First-principles data

An In atom (with a share of the trapped electrons; neighbours O at 2.07, 2.20, 2.33 and 2.39 Å; nearest metal In at 2.76 Å; 3.21 Å from the defect) at interstitial H (charge -1; as a hydroxyl; nearest metals In at 2.5 Å, In at 2.5 Å, In at 2.8 Å, Zn at 2.8 Å and In at 3.0 Å) in amorphous InGaZnO4 (cooled at 270 K/ps) was studied in LAK ΔSCF on r2SCAN geometries (remark: not checked against measurements; a learned potential made the glass; metals trap two of the electrons, and in HSE06 such forms are almost never as stable as charge +1; without the cell's charged background, about 0.2 eV higher per unit of positive charge), where its indium 3d core-level binding energy minus its mean value in the film without defects equals -0.32 eV.